Computed values

crystal; symmetry; theory; result
Ba1 Br1 O2 Tl1; Cmcm, no. 63; r²SCAN; "dNN(Tl–O) 1.98 Å; dNN(Ba–O) 2.85 Å; dNN(Tl–Br) 3.09 Å"
manganese tantalum telluride (Mn2TaTe6); C2/m, no. 12; r2SCAN+rVV10; "stiffness coefficient c44 16.3 GPa; stiffness coefficient c55 11.5 GPa; stiffness coefficient c66 24.3 GPa; stiffness coefficient c15 4.1 GPa; stiffness coefficient c25 3.5 GPa; stiffness coefficient c35 7.2 GPa"
yttrium tin sulfide (YSnS); P4/nmm, no. 129; r²SCAN; "plasma frequency 5.33 eV; rms electron group velocity at EF 8.44 ×10⁵ m/s; ρ·λ 17.8 ×10⁻¹⁶ Ω m²; plasma frequency along the direction where it is lowest 1.87 eV; max. plasma freq. 6.39 eV; best-axis ρλ 13.0 ×10⁻¹⁶ Ω m²"
Ti2AuZn; P4/mmm; r²SCAN; "absolute value of the nuclear quadrupole coupling constant of zinc 12.8 MHz; frequency of the uppermost Zn NQR line 3.85 MHz"